DFT results

formula & space group & case & lab value & functional & remark & formation energy per atom [eV atom⁻¹] \\
\hline
SnZrGe$_{2}$O$_{8}$ & Pmm2, no. 25 & - & - & GGA-PBEsol & - & -2.0 \\
ordered Ni$_{2}$Si$_{0.25}$Ge$_{0.75}$ & P$\bar{6}$m2, no. 187 & - & - & GGA-PBEsol & doubtful: it includes the strain energy of another functional's geometry & -0.4 \\
ordered WS$_{1.25}$Te$_{0.75}$ & Pm, no. 6 & - & - & PBE+D3(BJ) & - & -0.6 \\
monoclinic ZrO2 & P21/c & - & formation enthalpy = -1100 kJ/mol (monoclinic, 298 K) & GGA-PBE & doubtful: it includes the strain energy of another functional's geometry & -3.5 \\
LaBiAl$_{2}$O$_{6}$ & P4/nbm, no. 125 & - & - & PBE+D3(BJ) & doubtful: it includes the strain energy of another functional's geometry & -2.8 \\
In$_{4}$P$_{2}$AsSb & Pm, no. 6 & - & - & GGA-PBE & - & -0.2 \\
Zr$_{2}$CO & Fd$\bar{3}$m, no. 227 & - & - & RPBE & doubtful: it includes the strain energy of another functional's geometry & -1.7 \\
Zr$_{2}$NbCN$_{2}$ & I4mm, no. 107 & - & - & PET-OMat-S (machine-learned potential) & - & -1.3 \\
AuGaSe$_{2}$ & P3m1, no. 156 & - & - & LDA & - & -0.2 \\
ordered Ta$_{0.5}$Nb$_{0.5}$O$_{2}$ & Cmmm, no. 65 & - & - & GGA-PBEsol & - & -2.6 \\
FeCo$_{2}$NiB$_{2}$ & Cm, no. 8 & - & - & RPBE & doubtful: it includes the strain energy of another functional's geometry & -0.2 \\
TiCo$_{2}$Ni & P4/mmm, no. 123 & - & - & MACE-MPA-0 (machine-learned potential) & - & -0.4 \\
ordered Sn$_{0.5}$Ge$_{0.5}$ & P6$_{3}$/mmc, no. 194 & - & - & GGA-PBEsol & - & 0.1 \\
Li$_{2}$BiNbO$_{6}$ & R$\bar{3}$, no. 148 & - & - & LAK & doubtful: it includes the strain energy of another functional's geometry & -2.0 \\
Nb$_{3}$W$_{3}$Al$_{2}$ & R32, no. 155 & - & - & r²SCAN & doubtful: it includes the strain energy of another functional's geometry & -0.1 \\
LaAuGe & P63mc & - & - & GGA-PBEsol & - & -0.9 \\
Ti2WMoAl12 & I4/mmm & - & - & GGA-PBEsol & - & -0.3 \\
Sc$_{2}$AlGaSiO$_{8}$ & Cm, no. 8 & - & - & r²SCAN & doubtful: it includes the strain energy of another functional's geometry & -3.0 \\
Co$_{2}$Pt$_{3}$PdSi$_{3}$ & Amm2, no. 38 & - & - & GGA-PBEsol & - & -0.5 \\
GeSn$_{2}$C$_{2}$ & R3m, no. 160 & - & - & rev-vdW-DF2 & - & 0.6 \\
SnPtS$_{4}$ & P3m1, no. 156 & - & - & PBE+D3(BJ) & - & -0.5 \\
InBSb2 & R3m & - & - & rSCAN & doubtful: it includes the strain energy of another functional's geometry & 0.4 \\
ordered Sc$_{2}$Se$_{0.5}$S$_{2.5}$ & - & freestanding sheet & - & PET-MAD-S 1.6+D3(BJ) (machine-learned potential) & - & -2.0 \\
ordered Sc$_{0.8}$Ga$_{0.2}$N & C2/m, no. 12 & - & - & PET-OMat-S (machine-learned potential) & - & -1.6 \\
NbAs & P63/mmc & - & - & GGA-PBE & doubtful: it includes the strain energy of another functional's geometry & -0.4 \\
Pd3Au3Sn2 & P-6m2 & - & - & GGA-PBEsol & - & -0.3 \\
ordered AlAs$_{0.5}$Sb$_{0.5}$ & P$\bar{4}$m2, no. 115 & - & - & GGA-PBE & - & -0.3 \\
Pb$_{6}$C$_{5}$Ge & P3m1, no. 156 & - & - & rev-vdW-DF2 & - & 1.3 \\
NaSnP & P4/nmm, no. 129 & - & - & MACE-MPA-0 (machine-learned potential) & - & -0.1 \\
CdPb$_{3}$SeTe$_{3}$ & P4/mmm, no. 123 & - & - & GGA-PBEsol & - & -0.3 \\
Co$_{2}$NiSi$_{6}$ & Immm, no. 71 & - & - & GGA-PBEsol & - & -0.6 \\
CuPt-ordered InAlP2 & R3m & - & - & revPBE+D3 & doubtful: it includes the strain energy of another functional's geometry & -0.4 \\